Calculated properties

Compound  Symmetry  System  Method  Remark  Maximum zone-center phonon frequency (no LO-TO splitting) [cm⁻¹]
RbAgH2I4  I222  -  GGA-PBEsol  without LO-TO splitting  858
ordered Mg$_{0.8}$Zn$_{0.2}$O  I4/mmm  at 3 GPa  GGA-PBEsol  without LO-TO splitting  641
cubic perovskite BaNbO$_{3}$  -  -  GGA-PBEsol  without LO-TO splitting  536
TaNb$_{2}$N  Cmmm  -  r²SCAN  without LO-TO splitting  686
InAl3P3As  P3m1  on the lattice of InAl3P3Sb  PET-OMat-S (machine-learned potential)  without LO-TO splitting  411
YNaOS  R-3m  on the lattice of YAgOS  SevenNet-l3i5 (machine-learned potential)  without LO-TO splitting  541
W$_{2}$CrSe$_{4}$Te$_{2}$  P3m1  -  r²SCAN+rVV10  not the ground state; doubtful; without LO-TO splitting  348
Ag$_{2}$HgPbS$_{2}$Se$_{2}$  Fmm2  -  PET-OMat-S (machine-learned potential)  without LO-TO splitting  241
Ga$_{2}$AlP$_{2}$N  Cm  -  PET-OMAD-S (machine-learned potential)  without LO-TO splitting  653
AgIn$_{2}$PSe$_{2}$  I$\bar{4}$m2  +0.5% biaxial strain in the (001) plane  PET-MAD-S 1.6 (machine-learned potential)  without LO-TO splitting  306
Ti2Cu2C  R-3m  -  MACE-MPA-0 (machine-learned potential)  without LO-TO splitting  508
Ga$_{2}$AsTe  R$\bar{3}$m  -  PET-MAD-S 1.6 (machine-learned potential)  without LO-TO splitting  173